DFT results

r2SCAN meta-GGA run on orthorhombic TiSi₂ (titanium disilicide) (space group Pnma, orthorhombic) finished: imaginary dielectric function ε2 (interband only) at 3 eV = 19, imaginary dielectric function ε2 (interband only) at 5 eV = 17
HSE06 hybrid DFT run on monoclinic IrAg₂Br₄F₂ (space group C2/m, monoclinic) finished: theoretical direct band gap = 1.02 eV
r2SCAN meta-GGA run on hexagonal Bi₂CrZr₃Hf₃ (space group P-62m, hexagonal) finished: Hf 5d electron count per atom (filled states) = 3.1, EF-referenced center of mass of the occupied Hf 5d partial DOS = -1.70 eV, Zr 4d electron count per atom (filled states) = 3.1, EF-referenced center of mass of the occupied Zr 4d partial DOS = -1.73 eV, Cr 3d electron count per atom (filled states) = 5.0, EF-referenced center of mass of the occupied Cr 3d partial DOS = -1.98 eV
r2SCAN meta-GGA run on trigonal AlPd₆La₂ (space group P-3m1, trigonal) finished: enthalpy of formation = -0.88 eV/atom
r²SCAN+rVV10 run on C13H18F3NO4 (space group P21) finished: N 2p electron count per atom (filled states) = 3.3, mean energy of the filled nitrogen 2p states measured from the valence band edge = -5.00 eV, F 2p electron count per atom (filled states) = 5.1, mean energy of the filled fluorine 2p states measured from the valence band edge = -6.28 eV
r²SCAN+rVV10 run on tetragonal ZrCs₂I₅Br (space group I4mm, tetragonal) finished: energy above hull (E_hull) = 5 meV per atom, cohesive energy = 3.35 eV/atom, ρ = 4.69 g cm⁻³, energy of formation including the spin-orbit interaction = -1.530 eV/atom
r²SCAN+rVV10 run on rhombohedral La₄P₂Se (space group R-3m, rhombohedral) finished: electric field gradient Vzz at P = 0.34 ×10²¹ V/m², (Vxx − Vyy)/Vzz at the P site = 0.00, electric field gradient Vzz at Se = -0.58 ×10²¹ V/m², (Vxx − Vyy)/Vzz at the Se site = 0.00
r²SCAN+rVV10 run on rhombohedral ordered Hg₀.₅Cd₀.₅Te₀.₅Se₀.₅ (space group R3m, rhombohedral) finished: K/G = 3.57, longitudinal elastic wave velocity (vl) = 3.09 km s⁻¹, S-wave velocity VS = 1.40 km s⁻¹, average sound velocity = 1.57 km s⁻¹, Debye characteristic temperature = 148 K, minimum lattice contribution to the thermal conductivity = 0.33 W/m-K
r²SCAN+U+rVV10 run on rhombohedral VFr₃Br₆ (space group R-3c, rhombohedral) finished: electric field gradient Vzz at Br = 20.8 ×10²¹ V/m², (Vxx − Vyy)/Vzz at the Br site = 0.05, magnitude of the Br quadrupole coupling constant = 155 MHz, highest ν_NQR(Br) = 77.5 MHz
r²SCAN+rVV10 shifted to the HSE06 gap run on triclinic C₁₈H₉Cl₂N₃O₃ (space group P-1, triclinic) finished: refractive index for 589 nm light polarised at an angle of 46° to the b-axis = 1.63, n at 589 nm along the indicatrix axis 21° from the crystallographic c axis = 1.83, principal refractive index at 589 nm (46° from a) = 2.03
r²SCAN+rVV10 run on triclinic C₁₄H₃₀N₈O₄Pt (space group P-1, triclinic) finished: energy above hull (E_hull) = 138 meV per atom, cohesive energy = 4.39 eV/atom, ρ = 2.10 g cm⁻³, energy of formation including the spin-orbit interaction = -0.283 eV/atom
r²SCAN+rVV10 shifted to the HSE06 gap run on rhombohedral C₁₂H₂₄Br₂N₆S₃Zn (space group R3, rhombohedral) finished: threshold energy for direct absorption of 1 per micrometer = 5.33 eV, theoretical onset–gap separation (E_onset − E_gap) = 0.00 eV, threshold energy for direct absorption of 10 per micrometer = 5.40 eV, linear absorption coefficient (direct transitions, 589 nm) = 0.00 per μm, ideal solar cell efficiency η (thickness L = 0.5 μm, direct absorption) = 0.0 %
r²SCAN+U run on trigonal Pu₂KI₆ (space group P-31m, trigonal) finished: net spin moment = 1.22 μ_B/atom
r2SCAN meta-GGA run on hexagonal ZnEuSi (space group P6₃/mmc, hexagonal) finished: bare intraband plasma frequency ħω_p = 2.35 eV, lowest principal unscreened plasma frequency = 1.85 eV, lowest plasmon energy = 13.06 eV, solar absorptance of an opaque sample = 56 %, daylight transmittance of a 10 nm film = 33 %, energy width ΔE of the hyperbolic window = 0.00 eV
r²SCAN+rVV10 run on bischofite (MgCl₂·6H₂O) finished: VB1–VB2 splitting = 0.18 eV
r2SCAN meta-GGA run on rhombohedral Hf₃C₂ (space group R-3m, rhombohedral) finished: shear modulus μ = 79.5 GPa, tensile modulus = 207 GPa, transverse contraction ratio = 0.30, ρ = 12.5 g cm⁻³, bulk modulus = 171 GPa, universal anisotropy = 4.8